DFT results

SmCe2Na3S6 (C2/m) was studied in r2SCAN shifted to the HSE06 gap, where its refractive index at 589 nm (perpendicular to the ab plane) equals 2.05, its refractive index at 589 nm (along a) equals 2.18 and its refractive index at 589 nm (along b) equals 2.18.

Within r2SCAN shifted to the HSE06 gap, Sc5CsS8 (C2/m) is found to have a refractive index at 589 nm (at 20° from c) of 2.55, a refractive index at 589 nm (at 34° from a) of 2.64 and a refractive index at 589 nm (along b) of 2.71.